Calculated properties

Crystal & Symmetry & Functional & net magnetic moment μ [Bohr magnetons per atom] \\
\hline
CaSiAs2S6 & R-3 & DFT (r2SCAN) & 0.00 \\